* C22H36N6NiO2S4 (space group P-1): r²SCAN+rVV10 shortest N–H distance 1.06 Å, shortest H–C distance 1.09 Å, shortest C–O distance 1.24 Å, shortest N–C distance 1.32 Å, shortest C–S distance 1.70 Å, shortest Ni–S distance 2.15 Å
* LaCu3Pd4O12 (space group Im-3): DFT-r2SCAN shortest Cu–O distance 1.92 Å, shortest Pd–O distance 2.03 Å, shortest La–O distance 2.65 Å
* FrAg3O2 (space group P-3m1): r²SCAN+rVV10 shortest Ag–O distance 2.07 Å, shortest Fr–O distance 3.53 Å
* Yb2CrH6 (space group Fm-3m): DFT-r2SCAN shortest Cr–H distance 1.71 Å, shortest Yb–H distance 2.49 Å
* Y2Ni4InSi3 (space group P-4m2): DFT-r2SCAN shortest Ni–Si distance 2.25 Å, shortest Ni–In distance 2.48 Å, shortest Y–Ni distance 3.04 Å
* Ag2Co3(P2O7)2 (space group P-1): r²SCAN+U shortest P–O distance 1.50 Å, shortest Co–O distance 2.01 Å, shortest Ag–O distance 2.39 Å
* Mg3Zn5 (space group Cmmm): DFT-r2SCAN shortest Mg–Zn distance 2.77 Å, NN Zn–Zn separation 2.80 Å
* Sc3AgAl3Sn2 (space group P-62m): DFT-r2SCAN shortest Ag–Al distance 2.66 Å, shortest Al–Sn distance 2.78 Å, shortest Sc–Ag distance 2.84 Å
* Sr5CaZn4 (space group P4/mmm): DFT-r2SCAN shortest Sr–Zn distance 3.32 Å, NN Ca–Ca separation 3.91 Å
* C5H7Br2ClN2O (space group P21/c): r²SCAN+rVV10 shortest H–O distance 0.98 Å, shortest H–N distance 1.01 Å, shortest C–H distance 1.08 Å, shortest C–N distance 1.33 Å, NN C–C separation 1.37 Å, shortest C–Br distance 1.88 Å
* Sc2IrPd (space group P4/mmm): DFT-r2SCAN shortest Sc–Ir distance 2.81 Å, shortest Sc–Pd distance 2.81 Å
* La2Cu2Ag3 (space group C2/m): DFT-r2SCAN NN Cu–Cu separation 2.48 Å, shortest Cu–Ag distance 2.68 Å, shortest La–Cu distance 2.96 Å
* Rb3Sc2TiTe6 (space group C2/m): r²SCAN+rVV10 shortest Ti–Te distance 2.89 Å, shortest Sc–Te distance 2.95 Å, shortest Rb–Te distance 3.57 Å
* LaCeH2Cl4 (space group P-6m2): r²SCAN+rVV10 shortest Ce–H distance 2.31 Å, shortest La–H distance 2.31 Å, shortest Ce–Cl distance 2.90 Å, shortest La–Cl distance 2.92 Å
* Sc3Si (space group Pnma): DFT-r2SCAN shortest Sc–Si distance 2.73 Å
* Sr3AuIn3Ge2 (space group P-62m): DFT-r2SCAN shortest In–Ge distance 2.94 Å, shortest Au–In distance 2.98 Å, shortest Sr–Au distance 3.18 Å
* La7Pt2Ag (space group P4/mbm): DFT-r2SCAN shortest La–Pt distance 2.99 Å, shortest La–Ag distance 3.34 Å
* Mg8Ga2Si (space group C2/m): DFT-r2SCAN shortest Mg–Ga distance 2.74 Å, shortest Mg–Si distance 2.78 Å
* CrWMoO6 (space group P-31c): r²SCAN+U shortest W–O distance 1.92 Å, shortest Cr–O distance 1.98 Å, shortest Mo–O distance 2.14 Å
* HfNi4Al3 (space group R-3m): DFT-r2SCAN shortest Ni–Al distance 2.46 Å, shortest Hf–Ni distance 2.59 Å
* CoRuSe2 (space group P-4m2): r²SCAN+rVV10 shortest Co–Se distance 2.36 Å, shortest Ru–Se distance 2.36 Å
* ScNb2Mn3 (space group P4/mmm): DFT-r2SCAN shortest Nb–Mn distance 2.64 Å, shortest Sc–Mn distance 3.04 Å
* Yb(OH)2Cl (space group P2_1/m): r²SCAN+rVV10 shortest O–H distance 0.97 Å, shortest Yb–O distance 2.28 Å, shortest H–Cl distance 2.46 Å
* RbCaZnI5 (space group C2/c): r²SCAN+rVV10 shortest Zn–I distance 2.61 Å, shortest Ca–I distance 2.98 Å, shortest Rb–I distance 3.55 Å